First-principles data

[DFT (r2SCAN)] Zr₄CoPd₄Sn₄ (P-43m, No. 215): atomic volume = 20 Å³ per atom
[r2SCAN+rVV10] Ag₂CuSbO₄ (P1, No. 1): atomic volume = 13 Å³ per atom
[r2SCAN+rVV10] ZrNO₄ (P-1, No. 2): atomic volume = 12 Å³ per atom
[DFT (r2SCAN)] Na2Ca4Ni3ScO12 (C2): atomic volume = 11 Å³ per atom